With r2SCAN, we obtain for AgCuIrF<sub>6</sub> (space group P4<sub>2</sub>nm) a ρλ product along the least favorable axis of 366 ×10⁻¹⁶ Ω m² and a transport spin polarization of -100 %.
With r2SCAN, we obtain for Nd<sub>2</sub>NiGa<sub>12</sub> (space group P4/nbm) a ρλ product along the least favorable axis of 51.7 ×10⁻¹⁶ Ω m².